{"formula": "an O vacancy with added 2 H near the interface of amorphous SiO2 on amorphous InGaZnO4", "case": "5.6 Å into the amorphous SiO2 from interface 1", "xc": "DFT-r2SCAN", "remark": "one site in one model; shallow levels aren't counted; the passivant doesn't stay bonded at the defect; includes a wider rearrangement of the stack", "stable charge across the gap of amorphous InGaZnO4 [e]": 4}